{"formula": "blue gold (AuIn2)", "case": "In-site Ga, 1/16 substitution", "xc": "DFT-HSE06", "remark": "doubtful", "density of states N(E) averaged over approximately EF ± 0.4 eV [states/eV per atom]": 0.277}
{"formula": "AlCr4W", "sg": "F-43m, no. 216", "case": "neutral W vacancy, 24-site supercell", "xc": "DFT (LDA)", "density of states N(E) averaged over approximately EF ± 0.4 eV [states/eV per atom]": 0.816}
{"formula": "PtNi2CuRu4", "sg": "P4mm", "xc": "DFT-r2SCAN", "density of states N(E) averaged over approximately EF ± 0.4 eV [states/eV per atom]": 1.205}
{"formula": "SiW2", "sg": "P-31m, no. 162", "xc": "AM05", "density of states N(E) averaged over approximately EF ± 0.4 eV [states/eV per atom]": 0.459}
{"formula": "tungsten diphosphide (WP2)", "sg": "C2/m, no. 12", "case": "neutral P vacancy (6-fold site), 36-site supercell", "xc": "HISS", "density of states N(E) averaged over approximately EF ± 0.4 eV [states/eV per atom]": 0.329}
{"formula": "C15 Co2Ti", "sg": "Fd-3m, no. 227", "xc": "MGGAC", "density of states N(E) averaged over approximately EF ± 0.4 eV [states/eV per atom]": 1.292}
{"formula": "BaCu8P4", "sg": "P-1, no. 2", "xc": "DFT-HSE06", "density of states N(E) averaged over approximately EF ± 0.4 eV [states/eV per atom]": 0.233}
{"formula": "6R-tantalum disulfide", "case": "Ta-site Nb (site 2 of 2), doped with 25% niobium", "xc": "HSE06+D3(BJ)", "density of states N(E) averaged over approximately EF ± 0.4 eV [states/eV per atom]": 0.408}
{"formula": "Hf2PdSb3", "sg": "P-4m2", "case": "Zn substituting for Pd, 1 in 4", "xc": "DFT-r2SCAN", "density of states N(E) averaged over approximately EF ± 0.4 eV [states/eV per atom]": 0.458}
{"formula": "A15 trimolybdenum silicide", "case": "Si-site Cd, doped with 12.5% cadmium", "xc": "optB88-vdW", "density of states N(E) averaged over approximately EF ± 0.4 eV [states/eV per atom]": 0.500}
{"formula": "Ga2NiPtSr", "sg": "P4/nmm, no. 129", "xc": "DFT-HSE06", "density of states N(E) averaged over approximately EF ± 0.4 eV [states/eV per atom]": 0.398}
{"formula": "Ru2CoNi3Al6", "sg": "P3m1", "case": "neutral Co vacancy, 48-atom cell", "xc": "OFR2", "density of states N(E) averaged over approximately EF ± 0.4 eV [states/eV per atom]": 0.477}